DFT results

HISS gives UGeSe (I4/mmm) (+0.5% uniaxial strain along [001]) a calculated band gap of 0.0 eV. hybrid DFT (HSE06) gives AgC2N3 (Pnma) (+2.4% biaxial strain in the (100) plane, other dimensions held) a calculated band gap of 4.9 eV.